1. Cs2K2ZnSb2 (R-3m, rhombohedral): DD-r²SCANH calculated electronic band gap 2.09 eV